DFT results

With LDA, we obtain for BiCd₂AsS₆ (space group P3̄1c) (remark: doubtful: it includes the strain energy of another functional's geometry) an energy relative to the P3̄1m ordering with 67% unlike pairs of -2.424 meV/atom.